Relaxed structures from a DFT study of an In vacancy near the interface of pseudomorphic In0.5Ga0.5As on InP(001)

They can include metastable forms and reference structures, such as a clean host or a free molecule. Learned potentials proposed many of the starting structures, and made any amorphous part.

A periodic cell (As56Ga24In71P40, charge -3), relaxed in HSE06:
191
Lattice="11.8138 0 0 0 11.8138 0 0 0 35.5036" pbc="T T T"
As 4.376 1.566 0.734
As 10.282 1.566 0.734
As 1.531 4.342 0.734
As 7.437 4.343 0.734
As 4.375 7.473 0.734
As 10.282 7.473 0.734
As 1.53 10.25 0.734
As 7.438 10.249 0.734
In 0 0.003 2.174
Ga 2.954 2.955 2.208
Ga 8.859 2.954 2.208
In 5.908 5.909 2.175
In 11.812 5.906 2.175
Ga 2.952 8.861 2.208
Ga 8.86 8.862 2.208
In 5.905 11.813 2.174
As 1.597 1.462 3.668
As 7.502 1.46 3.667
As 4.31 4.449 3.668
As 10.215 4.446 3.669
As 1.595 7.367 3.667
As 7.504 7.369 3.668
As 4.308 10.353 3.669
As 10.217 10.355 3.668
In -0.001 2.954 5.129
In 5.906 2.954 5.127
In -0.001 8.861 5.127
In 5.907 8.861 5.129
Ga 2.953 0.001 5.152
Ga 8.86 0.001 5.152
Ga 2.953 5.908 5.152
Ga 8.86 5.908 5.152
As 4.325 1.475 6.611
As 10.226 1.48 6.612
As 1.587 4.429 6.612
As 7.487 4.434 6.611
As 4.319 7.387 6.612
As 10.232 7.382 6.611
As 1.58 10.341 6.611
As 7.494 10.336 6.612
In 0 0.007 8.102
Ga 2.959 2.954 8.083
Ga 8.853 2.954 8.083
In 5.907 5.915 8.102
In 11.812 5.901 8.102
Ga 2.947 8.861 8.083
Ga 8.867 8.861 8.083
In 5.905 11.808 8.102
As 1.594 1.49 9.557
As 7.493 1.485 9.557
As 4.319 4.424 9.556
As 10.217 4.418 9.557
As 1.587 7.391 9.556
As 7.502 7.397 9.557
As 4.311 10.326 9.557
As 10.226 10.33 9.557
Ga 2.953 0.001 11.034
Ga 8.86 0.001 11.031
Ga 2.953 5.907 11.03
Ga 8.86 5.907 11.034
In 5.905 2.955 11.057
In 11.811 2.953 11.055
In 0 8.86 11.057
In 5.908 8.862 11.055
As 4.325 1.455 12.504
As 10.224 1.46 12.501
As 1.586 4.447 12.499
As 7.487 4.453 12.504
As 4.319 7.368 12.499
As 10.232 7.362 12.504
As 1.581 10.359 12.504
As 7.495 10.355 12.501
In 11.808 0.003 14.032
Ga 2.953 2.952 13.963
Ga 8.851 2.951 13.966
In 0 5.898 14.03
In 5.906 5.917 14.03
Ga 2.952 8.863 13.963
Ga 8.868 8.864 13.966
In 5.911 11.812 14.032
As 1.593 1.514 15.447
As 4.312 4.396 15.443
As 10.214 4.388 15.446
As 1.594 7.418 15.443
As 7.505 7.426 15.446
As 4.312 10.3 15.447
As 7.502 1.51 15.454
As 10.218 10.305 15.454
Ga 2.953 0 16.904
Ga 8.86 0 16.929
Ga 2.953 5.907 16.898
Ga 8.86 5.907 16.901
In 11.792 2.932 16.994
In 5.902 2.956 16.991
In 0.004 8.858 16.991
In 5.927 8.882 16.994
As 4.375 1.362 18.382
As 10.264 1.373 18.41
As 1.536 4.522 18.367
As 7.46 4.524 18.378
As 4.369 7.292 18.367
As 10.26 7.29 18.378
As 7.456 10.441 18.41
As 1.531 10.453 18.383
In 2.942 2.934 19.95
In 2.964 8.88 19.95
In 8.767 2.885 20.025
In 5.92 5.918 19.994
In 11.799 5.896 19.994
In 8.952 8.929 20.025
In 5.983 0.089 20.071
In 11.736 11.725 20.072
P 1.441 1.492 21.418
P 4.435 4.408 21.412
P 10.339 4.384 21.417
P 1.471 7.406 21.412
P 7.381 7.43 21.417
P 4.465 10.322 21.417
P 7.518 1.366 21.578
P 10.202 10.447 21.578
In 5.968 2.894 22.823
In 11.752 8.92 22.823
In 2.953 0 22.862
In 2.953 5.907 22.866
In 8.86 5.907 22.863
In 11.723 2.864 22.985
In 5.997 8.95 22.984
P 10.154 1.292 24.179
P 7.567 10.522 24.179
P 4.445 1.468 24.342
P 1.468 4.424 24.334
P 7.39 4.418 24.344
P 4.439 7.391 24.333
P 10.33 7.396 24.344
P 1.461 10.346 24.342
In 11.733 0.079 25.71
In 8.938 2.872 25.709
In 8.783 8.942 25.709
In 5.988 11.735 25.709
In 2.956 2.941 25.784
In 5.919 5.905 25.786
In 11.801 5.909 25.786
In 2.95 8.873 25.784
P 1.465 1.465 27.267
P 7.383 1.475 27.251
P 4.433 4.429 27.279
P 10.326 4.42 27.267
P 1.474 7.385 27.279
P 7.394 7.395 27.267
P 4.442 10.349 27.267
P 10.337 10.339 27.251
In 2.954 0 28.713
In 8.86 0 28.696
In 5.922 2.938 28.709
In 0.001 2.955 28.712
In 2.953 5.907 28.728
In 8.86 5.907 28.713
In 5.906 8.86 28.712
In 11.799 8.876 28.709
P 4.427 1.484 30.221
P 10.331 1.483 30.217
P 1.48 4.422 30.226
P 7.388 4.423 30.221
P 4.427 7.392 30.226
P 10.332 7.392 30.221
P 1.48 10.33 30.221
P 7.39 10.332 30.217
In 11.812 0.002 31.655
In 2.956 2.952 31.694
In 8.862 2.952 31.69
In 5.909 5.905 31.659
In 11.812 5.91 31.659
In 2.951 8.863 31.694
In 8.858 8.863 31.69
In 5.909 11.812 31.655
P 1.47 1.456 33.176
P 7.378 1.455 33.175
P 4.437 4.452 33.178
P 10.343 4.452 33.176
P 1.47 7.363 33.178
P 7.378 7.363 33.176
P 4.436 10.359 33.176
P 10.342 10.36 33.175
In 0 2.954 34.617
In 5.908 2.953 34.617
In 5.907 8.861 34.617
In 11.812 8.862 34.617
In 2.953 0.001 34.663
In 8.86 0.001 34.663
In 2.953 5.908 34.664
In 8.86 5.908 34.663

A periodic cell (As56Ga24In71P40, charge +1), relaxed in HSE06:
191
Lattice="11.8138 0 0 0 11.8138 0 0 0 35.5036" pbc="T T T"
As 4.385 1.544 0.732
As 10.287 1.537 0.728
As 1.538 4.322 0.729
As 7.441 4.317 0.729
As 4.381 7.447 0.729
As 10.292 7.45 0.731
As 1.536 10.225 0.73
As 7.449 10.229 0.729
Ga 2.96 2.94 2.212
Ga 8.865 2.936 2.21
In 0.008 5.889 2.182
In 5.913 5.889 2.18
Ga 2.96 8.844 2.211
Ga 8.869 8.847 2.212
In 0.006 11.795 2.181
In 5.917 11.797 2.18
As 1.594 1.456 3.667
As 7.502 1.455 3.669
As 4.307 4.441 3.67
As 10.214 4.439 3.667
As 1.595 7.362 3.669
As 7.502 7.364 3.667
As 4.308 10.348 3.667
As 10.214 10.348 3.671
In 5.905 2.953 5.128
In 11.812 2.953 5.128
In -0.001 8.86 5.129
In 5.906 8.862 5.13
Ga 2.951 0.002 5.152
Ga 8.858 0.002 5.155
Ga 2.951 5.909 5.154
Ga 8.858 5.909 5.152
As 4.311 1.491 6.617
As 10.217 1.491 6.619
As 1.572 4.442 6.617
As 7.479 4.442 6.615
As 4.311 7.398 6.618
As 10.218 7.397 6.618
As 1.572 10.348 6.616
As 7.479 10.351 6.62
In 5.895 0.022 8.1
In 11.802 0.016 8.096
Ga 2.942 2.974 8.081
Ga 8.847 2.975 8.081
In 5.896 5.924 8.095
In 11.803 5.926 8.098
Ga 2.941 8.881 8.081
Ga 8.85 8.881 8.082
As 1.571 1.511 9.563
As 7.475 1.521 9.571
As 4.295 4.455 9.567
As 10.2 4.455 9.567
As 1.571 7.421 9.568
As 7.478 7.419 9.563
As 4.293 10.361 9.567
As 10.201 10.363 9.572
Ga 2.929 0.036 11.027
Ga 8.835 0.042 11.029
In 11.792 2.986 11.037
Ga 2.935 5.946 11.029
Ga 8.839 5.946 11.027
In 5.887 8.895 11.039
In 11.795 8.897 11.048
In 5.887 3 11.053
As 4.292 1.508 12.512
As 10.198 1.516 12.517
As 1.552 4.488 12.507
As 7.457 4.511 12.527
As 4.295 7.421 12.518
As 10.196 7.418 12.519
As 1.555 10.399 12.522
As 7.457 10.399 12.512
Ga 2.923 3.007 13.944
In 5.866 0.043 14.014
In 11.772 0.048 14.014
Ga 8.825 3.015 13.952
In 5.887 5.993 14.036
In 11.787 5.955 14.004
Ga 2.933 8.917 13.961
Ga 8.831 8.922 13.953
As 7.475 1.552 15.448
As 4.277 4.461 15.442
As 1.562 7.473 15.45
As 1.567 1.552 15.454
As 10.167 4.479 15.467
As 7.449 7.551 15.498
As 4.266 10.372 15.489
As 10.174 10.36 15.477
Ga 8.78 0.028 16.903
Ga 2.899 0.054 16.928
In 5.83 2.958 16.921
In 11.787 3.015 16.921
Ga 2.93 5.977 16.868
Ga 8.83 6.039 16.878
In 11.783 8.91 16.961
In 5.894 9.035 17.064
As 1.483 4.607 18.346
As 7.344 4.625 18.303
As 4.347 1.406 18.405
As 10.269 1.37 18.38
As 4.348 7.359 18.37
As 10.214 7.412 18.441
As 1.466 10.477 18.437
As 7.355 10.69 18.573
In 9.067 3.262 19.625
In 2.905 3.018 19.859
In 2.98 8.943 19.942
In 5.844 5.963 19.988
In 11.812 6.001 19.97
In 8.778 9.006 19.997
In 11.758 0.035 20.088
In 5.965 0.473 20.315
P 1.525 1.483 21.419
P 4.413 4.4 21.378
P 10.374 4.411 21.425
P 7.393 7.398 21.416
P 1.487 7.453 21.425
P 4.521 10.394 21.397
P 10.253 10.407 21.682
In 5.934 2.624 22.475
In 11.789 2.835 22.874
In 8.82 5.846 22.871
In 2.957 5.887 22.855
In 5.975 8.918 22.866
In 2.977 11.75 22.893
P 8.924 11.753 22.919
In 0.007 8.809 22.985
P 7.337 4.187 24.119
P 10.271 1.171 24.254
P 4.505 1.429 24.271
P 1.477 4.348 24.313
P 4.509 7.354 24.302
P 7.674 10.407 24.25
P 10.351 7.261 24.351
P 1.54 10.261 24.376
In 8.823 2.828 25.7
In 5.953 5.748 25.685
In 6.004 11.803 25.742
In 3.011 2.889 25.763
In 0.035 5.808 25.826
In 3.029 8.773 25.826
In 8.951 8.784 25.827
In 0.042 11.684 25.843
P 1.514 1.416 27.232
P 10.334 4.291 27.197
P 4.469 4.368 27.239
P 7.402 7.275 27.183
P 4.536 10.288 27.213
P 7.423 1.416 27.283
P 1.513 7.309 27.269
P 10.377 10.255 27.324
In 0.024 2.877 28.725
In 5.932 2.901 28.744
In 2.995 5.838 28.743
In 8.887 5.817 28.693
In 5.957 8.769 28.709
In 3.015 11.75 28.705
In 0.054 8.776 28.78
In 8.891 11.751 28.775
P 4.45 1.427 30.203
P 10.365 1.429 30.221
P 1.501 4.359 30.194
P 7.417 4.374 30.203
P 4.46 7.337 30.2
P 10.347 7.302 30.193
P 1.538 10.283 30.199
P 7.409 10.251 30.205
In 2.973 2.898 31.706
In 8.887 2.908 31.713
In 0.025 5.844 31.672
In 5.937 5.859 31.674
In 2.993 8.81 31.711
In 8.89 8.792 31.705
In 0.043 11.758 31.674
In 5.931 11.753 31.668
P 1.491 1.414 33.171
P 7.394 1.411 33.157
P 4.451 4.409 33.157
P 10.361 4.408 33.172
P 1.49 7.32 33.155
P 7.397 7.319 33.171
P 4.457 10.317 33.172
P 10.366 10.308 33.153
In 0.018 2.914 34.633
In 5.923 2.915 34.622
In 0.022 8.82 34.624
In 5.929 8.824 34.633
In 2.972 5.871 34.669
In 8.88 5.871 34.681
In 2.974 11.778 34.68
In 8.883 11.774 34.664

A periodic cell (As56Ga24In71P40, charge -1), relaxed in HSE06:
191
Lattice="11.8138 0 0 0 11.8138 0 0 0 35.5036" pbc="T T T"
As 4.375 1.566 0.733
As 10.282 1.566 0.731
As 1.53 4.342 0.733
As 7.437 4.342 0.733
As 4.375 7.473 0.733
As 10.282 7.473 0.733
As 1.53 10.249 0.733
As 7.437 10.249 0.731
In 5.907 0 2.172
In 11.812 0.001 2.172
Ga 2.953 2.954 2.206
Ga 8.86 2.954 2.205
In -0.001 5.907 2.172
In 5.906 5.907 2.173
Ga 2.952 8.861 2.206
Ga 8.859 8.861 2.206
As 1.596 1.461 3.664
As 7.503 1.461 3.664
As 4.309 4.448 3.664
As 10.216 4.448 3.664
As 1.596 7.368 3.664
As 7.503 7.368 3.664
As 4.309 10.355 3.664
As 10.215 10.355 3.664
Ga 2.952 0.001 5.144
Ga 8.859 0.001 5.145
In 5.906 2.954 5.118
In 11.813 2.954 5.118
Ga 2.952 5.908 5.145
Ga 8.859 5.908 5.144
In 5.906 8.861 5.118
In 11.813 8.861 5.118
As 4.321 1.479 6.606
As 10.228 1.479 6.606
As 1.583 4.43 6.606
As 7.49 4.43 6.605
As 4.322 7.386 6.606
As 10.228 7.386 6.605
As 1.583 10.337 6.605
As 7.49 10.337 6.606
In -0.001 0.001 8.085
In 5.906 0.002 8.085
Ga 2.952 2.954 8.069
Ga 8.859 2.955 8.069
In 5.906 5.909 8.085
In 11.812 5.908 8.084
Ga 2.953 8.862 8.069
Ga 8.859 8.862 8.069
As 1.59 1.485 9.548
As 7.497 1.485 9.548
As 4.314 4.424 9.547
As 10.221 4.425 9.548
As 1.589 7.393 9.546
As 7.497 7.392 9.548
As 4.314 10.332 9.548
As 10.22 10.332 9.548
Ga 2.952 0.002 11.014
Ga 8.859 0.001 11.014
In 5.905 2.955 11.03
In 11.811 2.953 11.03
Ga 2.952 5.909 11.01
Ga 8.859 5.908 11.014
In 5.907 8.863 11.031
In 11.812 8.862 11.029
As 4.323 1.463 12.491
As 10.228 1.462 12.492
As 1.582 4.448 12.488
As 7.489 4.446 12.49
As 4.321 7.37 12.488
As 10.228 7.371 12.49
As 1.581 10.354 12.49
As 7.489 10.355 12.492
Ga 2.951 2.956 13.936
Ga 8.857 2.954 13.941
Ga 2.952 8.862 13.937
Ga 8.86 8.862 13.941
In 5.905 0.003 14.003
In 11.813 0.001 14
In 5.905 5.909 13.995
In 11.812 5.908 13.996
As 1.596 1.514 15.43
As 7.503 1.509 15.438
As 4.306 4.403 15.432
As 10.217 4.401 15.431
As 1.596 7.415 15.432
As 7.498 7.417 15.43
As 4.307 10.304 15.432
As 10.215 10.309 15.436
Ga 2.95 0.002 16.88
Ga 8.86 0.001 16.898
In 11.809 2.953 16.949
Ga 2.951 5.91 16.887
Ga 8.858 5.91 16.879
In 5.907 8.865 16.95
In 5.904 2.957 16.951
In 11.813 8.861 16.952
As 4.369 1.382 18.364
As 10.281 1.387 18.368
As 1.537 4.526 18.367
As 7.441 4.53 18.363
As 4.369 7.289 18.367
As 10.278 7.286 18.365
As 1.535 10.434 18.367
As 7.439 10.428 18.368
In 5.944 0.032 20.025
In 2.942 2.938 19.956
In 8.826 2.922 19.976
In 5.919 5.918 20.002
In 11.802 5.896 20.003
In 2.964 8.876 19.957
In 8.891 8.895 19.978
In 11.773 11.785 20.029
P 1.448 1.502 21.425
P 4.45 4.394 21.413
P 10.348 4.388 21.424
P 1.454 7.422 21.413
P 7.373 7.426 21.424
P 4.46 10.312 21.425
P 7.447 1.434 21.459
P 10.279 10.374 21.462
In 2.954 0 22.866
In 5.962 2.9 22.922
In 2.953 5.907 22.897
In 8.86 5.906 22.866
In 11.761 8.911 22.931
In 11.726 2.866 23.009
In 5.996 8.947 23.008
P 10.144 1.28 24.151
P 7.581 10.53 24.151
P 1.47 4.422 24.338
P 4.44 7.389 24.338
P 4.443 1.448 24.359
P 7.41 4.421 24.359
P 10.312 7.388 24.363
P 1.469 10.364 24.361
In 11.716 0.09 25.739
In 8.954 2.855 25.737
In 8.77 8.956 25.739
In 6.007 11.72 25.737
In 2.956 2.942 25.816
In 5.918 5.905 25.817
In 11.807 5.905 25.817
In 2.955 8.868 25.816
P 1.461 1.465 27.27
P 7.39 1.469 27.253
P 4.435 4.426 27.284
P 10.329 4.413 27.27
P 1.475 7.385 27.284
P 7.393 7.397 27.271
P 4.449 10.347 27.269
P 10.334 10.341 27.255
In 2.955 -0.001 28.729
In 8.861 -0.001 28.725
In 5.926 2.935 28.729
In 0.004 2.955 28.738
In 8.861 5.905 28.73
In 5.905 8.857 28.738
In 11.798 8.876 28.729
In 2.955 5.906 28.75
P 4.427 1.482 30.219
P 10.333 1.482 30.222
P 1.482 4.422 30.23
P 7.39 4.421 30.22
P 4.426 7.39 30.23
P 10.332 7.39 30.22
P 1.482 10.33 30.219
P 7.39 10.33 30.222
In 0.001 0.001 31.668
In 2.958 2.95 31.708
In 8.863 2.952 31.704
In 5.91 5.902 31.672
In 11.812 5.91 31.672
In 2.95 8.862 31.708
In 8.859 8.86 31.704
In 5.908 11.811 31.668
P 1.472 1.455 33.176
P 7.378 1.455 33.174
P 4.438 4.45 33.178
P 10.343 4.452 33.176
P 1.47 7.363 33.178
P 7.378 7.361 33.176
P 4.436 10.359 33.176
P 10.344 10.358 33.174
In 0 2.953 34.621
In 5.909 2.951 34.623
In 5.907 8.86 34.622
In 11.812 8.861 34.623
In 2.954 0 34.67
In 8.861 0 34.667
In 2.954 5.907 34.67
In 8.861 5.907 34.67

A periodic cell (As112Ga48In143P80, charge +1), relaxed in HSE06:
383
Lattice="11.8138 11.8138 0 -11.8138 11.8138 0 0 0 35.5036" pbc="T T T"
As -1.545 1.552 0.724
As 1.531 4.327 0.733
As -7.456 7.459 0.737
As -1.542 7.463 0.74
As 4.365 7.46 0.734
As -4.383 10.232 0.743
As 1.527 10.233 0.741
As 7.43 10.223 0.725
As -7.451 13.368 0.74
As -1.546 13.368 0.744
As 4.359 13.365 0.735
As -4.382 16.138 0.741
As 1.52 16.136 0.738
As 7.431 16.138 0.734
As -1.55 19.271 0.733
As 1.522 22.045 0.734
In -0.001 5.898 2.174
Ga 8.852 8.85 2.22
Ga -2.958 8.852 2.228
Ga 2.951 8.851 2.224
In -5.912 11.807 2.18
In -0.004 11.806 2.18
In 5.902 11.799 2.167
In 11.806 11.806 2.17
Ga -8.865 14.76 2.225
Ga -2.96 14.76 2.23
Ga 2.946 14.757 2.224
Ga 8.857 14.755 2.217
In -5.911 17.713 2.177
In -0.008 17.712 2.175
In 5.901 17.711 2.174
Ga 2.945 20.665 2.224
As -1.602 4.445 3.664
As 4.305 4.448 3.67
As -4.315 7.353 3.669
As 1.594 7.354 3.67
As -7.512 10.354 3.669
As -1.601 10.354 3.673
As 4.307 10.354 3.669
As 10.209 10.354 3.664
As -10.224 13.261 3.666
As -4.316 13.263 3.675
As 1.593 13.261 3.674
As 7.499 13.258 3.662
As -1.603 16.263 3.674
As 4.304 16.259 3.668
As -4.315 19.169 3.671
As 1.589 19.168 3.669
In -0.001 2.953 5.117
In -5.909 8.859 5.117
In 0.002 8.859 5.12
In 5.907 8.861 5.122
In -5.908 14.77 5.123
In 0 14.768 5.122
In 5.908 14.763 5.115
In -0.004 20.675 5.118
Ga -2.953 5.903 5.157
Ga 2.953 5.906 5.162
Ga -8.864 11.813 5.16
Ga -2.954 11.813 5.163
Ga 2.956 11.812 5.162
Ga 8.859 11.812 5.157
Ga -2.955 17.722 5.165
Ga 2.951 17.719 5.159
As -4.322 4.421 6.609
As 1.583 4.424 6.61
As -1.584 7.391 6.609
As 4.323 7.394 6.613
As -10.234 10.332 6.612
As -4.324 10.33 6.61
As 1.586 10.33 6.614
As 7.491 10.333 6.614
As -7.495 13.301 6.611
As -1.584 13.301 6.613
As 4.326 13.299 6.614
As 10.228 13.299 6.608
As -4.325 16.241 6.617
As 1.584 16.239 6.614
As -1.587 19.211 6.616
As 4.321 19.207 6.61
In 0.001 0.009 8.084
Ga -2.948 2.958 8.083
Ga 2.954 2.961 8.084
In -5.902 5.913 8.078
In 0.005 5.913 8.082
In 5.909 5.918 8.089
Ga -8.859 8.868 8.081
Ga -2.949 8.865 8.079
Ga 2.959 8.866 8.087
Ga 8.862 8.872 8.09
In -5.904 11.822 8.079
In 0.006 11.822 8.082
In 5.915 11.822 8.088
Ga -2.95 14.776 8.084
Ga 2.96 14.774 8.084
In 0.005 17.731 8.084
As -4.311 7.391 9.55
As -1.586 4.438 9.554
As 4.314 4.441 9.557
As 1.596 7.39 9.556
As -7.496 10.349 9.551
As -1.587 10.345 9.55
As 4.323 10.345 9.559
As 10.224 10.354 9.563
As -10.222 13.302 9.556
As -4.314 13.3 9.552
As 1.598 13.3 9.555
As 7.509 13.299 9.561
As -1.587 16.256 9.556
As 4.323 16.255 9.555
As -4.315 19.212 9.563
As 1.596 19.21 9.557
In 0.007 2.97 11.031
Ga -2.944 5.921 11.02
Ga 2.957 5.919 11.033
In -5.898 8.876 11.016
In 0.008 8.874 11.021
In 5.914 8.879 11.041
Ga -8.854 11.83 11.022
Ga -2.946 11.827 11.017
Ga 2.964 11.827 11.025
Ga 8.872 11.834 11.043
In -5.902 14.781 11.021
In 0.012 14.786 11.023
In 5.922 14.785 11.025
Ga -2.946 17.737 11.026
Ga 2.966 17.738 11.023
In 0.009 20.695 11.026
As -4.309 4.459 12.499
As 1.588 4.453 12.511
As -1.576 7.391 12.494
As 4.325 7.39 12.509
As -10.22 10.368 12.5
As -4.315 10.36 12.49
As 1.593 10.358 12.494
As 7.498 10.368 12.517
As -7.487 13.302 12.496
As -1.575 13.299 12.489
As 4.338 13.3 12.495
As 10.243 13.312 12.52
As -4.319 16.268 12.494
As 1.598 16.271 12.496
As -1.576 19.213 12.497
As 4.335 19.213 12.496
Ga -8.843 8.889 13.945
Ga -2.943 8.88 13.937
Ga -2.941 14.788 13.934
Ga 2.979 14.794 13.94
In 0.026 0.029 14.003
Ga -2.94 2.994 13.967
Ga 2.964 2.969 13.956
In -5.887 5.938 13.985
In 0.002 5.929 13.998
In 5.915 5.92 13.993
Ga 2.955 8.879 13.955
Ga 8.875 8.88 13.957
In -5.895 11.834 13.977
In 0.015 11.836 13.976
In 5.917 11.848 14.006
In 0.021 17.754 13.981
As -4.294 7.439 15.443
As -7.487 10.345 15.441
As -1.582 10.335 15.425
As 4.316 10.333 15.445
As 10.235 10.342 15.443
As -4.299 13.337 15.426
As 1.622 13.334 15.42
As -1.584 16.251 15.418
As 4.332 16.255 15.436
As -4.301 19.232 15.444
As 1.62 19.252 15.437
As 4.319 4.421 15.451
As -1.598 4.46 15.477
As 1.593 7.43 15.455
As -10.185 13.333 15.471
As 7.512 13.361 15.456
In 0.008 2.98 16.935
Ga 2.955 5.924 16.885
Ga -2.952 5.975 16.934
In -5.89 8.894 16.928
In -0.007 8.89 16.946
In 5.911 8.872 16.932
Ga -8.815 11.835 16.921
Ga -2.933 11.841 16.854
Ga 2.966 11.845 16.88
Ga 8.868 11.842 16.876
In -5.891 14.777 16.936
In 0.043 14.819 16.886
Ga -2.935 17.733 16.88
Ga 2.988 17.763 16.879
In 0.033 20.713 16.932
In 5.937 14.841 16.956
As -1.493 13.241 18.304
As 4.403 13.231 18.35
As 1.565 16.375 18.347
As -1.518 19.139 18.346
As 1.538 4.548 18.382
As -4.38 4.622 18.437
As 4.377 7.298 18.375
As 7.452 10.445 18.353
As -10.243 10.451 18.394
As -4.347 10.468 18.358
As 1.541 10.453 18.374
As -7.371 13.209 18.432
As 10.276 13.23 18.364
As -4.35 16.334 18.376
As 4.402 19.153 18.384
As -1.559 7.395 18.453
In -2.958 2.987 19.917
In 2.96 2.964 19.923
In 2.955 8.873 19.919
In 8.868 8.875 19.907
In 0.045 11.923 19.934
In -2.859 14.793 19.895
In 3.023 14.836 19.888
In 0.043 17.783 19.935
In -0.009 0.017 19.956
In -0.012 5.938 19.971
In -8.799 8.905 19.964
In -3.001 8.972 20.034
In -5.822 11.799 20.047
In 5.922 11.832 19.951
In -5.898 17.715 19.966
In -5.872 6.066 20.077
P 1.447 1.525 21.405
P -1.493 4.451 21.427
P 7.384 7.413 21.401
P 1.437 7.453 21.43
P 4.455 10.324 21.399
P 7.383 13.328 21.41
P 1.549 13.364 21.38
P -7.329 16.18 21.428
P -1.432 16.285 21.381
P 4.472 16.28 21.426
P 1.495 19.257 21.419
P -1.47 22.139 21.41
P -7.31 10.338 21.502
P -1.54 10.612 21.511
P -4.15 13.218 21.518
P -4.489 7.632 21.631
In -8.884 11.839 22.842
In 2.993 11.838 22.841
P -2.89 11.861 22.838
In 0.033 14.798 22.814
In -0.027 2.968 22.901
In -3.006 5.945 22.855
In 2.96 5.904 22.855
In 5.918 8.866 22.894
In -0.032 8.963 22.91
In 8.859 11.82 22.86
In -5.848 14.689 22.927
In 5.915 14.782 22.9
In -2.945 17.735 22.851
In 2.956 17.745 22.871
In 0.001 20.69 22.907
In -5.859 9.184 23.326
P -1.56 13.194 24.085
P 1.505 4.412 24.341
P -1.469 7.384 24.326
P 4.435 7.37 24.337
P 1.522 10.357 24.333
P -7.338 13.197 24.347
P -4.412 16.242 24.329
P 1.468 16.241 24.342
P -1.484 19.191 24.348
P -4.426 4.447 24.364
P -10.324 10.341 24.358
P 7.392 10.345 24.351
P 4.436 13.295 24.354
P 10.327 13.284 24.356
P 4.406 19.207 24.381
In -5.876 11.386 25.517
In -0.051 11.784 25.712
In -3.025 14.638 25.741
In 0.034 5.878 25.82
In 2.97 8.845 25.817
In 8.854 8.853 25.823
In 5.911 11.811 25.821
In -8.824 14.71 25.801
In 2.928 14.75 25.813
In 8.854 14.761 25.825
In -5.907 17.7 25.808
In -0.048 17.674 25.812
In 5.845 17.684 25.809
In -0.006 23.612 25.818
In 2.888 20.614 25.865
In -2.814 8.615 26.043
P -4.51 13.061 27.092
P 1.402 13.258 27.229
P -1.533 16.133 27.216
P -1.474 4.428 27.286
P -4.507 7.324 27.34
P 1.488 7.369 27.285
P -7.417 10.287 27.279
P -1.489 10.346 27.273
P 4.43 10.329 27.285
P 10.329 10.327 27.294
P -10.337 13.275 27.279
P 7.378 13.285 27.298
P -7.372 16.206 27.267
P 4.397 16.213 27.304
P 1.405 19.138 27.311
P -4.438 19.175 27.279
In -5.903 14.632 28.648
In -8.872 11.783 28.75
In -3.021 11.799 28.739
In 2.913 11.798 28.724
In -0.041 14.732 28.744
In -2.978 17.647 28.722
In 0.004 2.937 28.757
In -2.957 5.858 28.798
In 2.967 5.869 28.756
In 0.01 8.834 28.765
In 5.904 8.841 28.759
In -5.97 8.857 28.796
In 8.854 11.802 28.768
In 5.885 14.742 28.768
In 2.915 17.69 28.774
In -0.039 20.644 28.776
P 1.482 4.406 30.229
P -1.491 7.379 30.23
P 4.423 7.365 30.223
P -4.444 10.302 30.237
P 1.468 10.318 30.227
P 7.379 10.313 30.231
P -7.39 13.259 30.21
P -1.52 13.257 30.209
P 4.386 13.27 30.216
P 10.33 13.287 30.231
P -4.455 16.141 30.163
P 1.442 16.193 30.226
P 7.365 16.207 30.249
P -1.522 19.145 30.213
P 4.392 19.167 30.249
P 1.464 22.114 30.227
In -5.908 17.659 31.648
In -0.001 5.889 31.689
In -2.967 8.841 31.736
In 2.949 8.836 31.718
In -5.923 11.79 31.696
In -0.03 11.791 31.684
In 5.884 11.794 31.677
In -8.855 14.74 31.712
In -2.977 14.736 31.713
In 2.927 14.74 31.724
In 8.856 14.743 31.735
In -0.028 17.69 31.686
In 5.887 17.7 31.705
In -2.972 20.636 31.715
In 2.927 20.652 31.736
In -0.007 23.605 31.686
P -1.477 4.438 33.18
P -4.449 7.343 33.187
P 1.464 7.348 33.18
P -7.394 10.335 33.185
P -1.485 10.338 33.188
P 4.422 10.338 33.176
P 10.327 10.33 33.167
P -4.45 13.246 33.185
P 1.446 13.243 33.178
P 7.359 13.248 33.175
P -10.346 13.251 33.172
P -7.381 16.24 33.172
P -1.496 16.233 33.175
P 4.413 16.238 33.182
P -4.456 19.131 33.159
P 1.445 19.148 33.18
In -0.001 2.938 34.631
In -5.918 8.846 34.644
In -0.005 8.845 34.641
In 5.898 8.83 34.62
In -5.914 14.75 34.64
In -0.017 14.748 34.637
In 5.895 14.749 34.636
In -0.016 20.657 34.635
In -2.959 5.892 34.687
In 2.953 5.889 34.676
In -8.87 11.799 34.686
In -2.965 11.799 34.691
In 2.94 11.795 34.68
In 8.849 11.791 34.672
In -2.968 17.699 34.679
In 2.937 17.702 34.684
